DFT results

| Compound | Symmetry | Case | Theory | Result |
|---|---|---|---|---|
| triclinic AlPTeSe3 | P1, No. 1 | - | GGA-PBEsol | lowest zone-center optical phonon frequency (negative if imaginary) 47.89 cm-1 |
| rhombohedral CsTlO2 | R-3m, No. 166 | -2.25% (0001) biaxial strain | r²SCAN | lowest zone-center optical phonon frequency (negative if imaginary) 52.28 cm-1; ⟨ε∞⟩ 4.990; mean long-wavelength refractive index 2.234 |
| monoclinic AgInSO5 | C2/c, No. 15 | - | GGA-PBEsol | lowest zone-center optical phonon frequency (negative if imaginary) -47.72 cm-1; ⟨ε∞⟩ 3.630; mean long-wavelength refractive index 1.905 |
| HfSiC2 | Pmc21 | - | GGA-PBEsol | lowest zone-center optical phonon frequency (negative if imaginary) 74.43 cm-1 |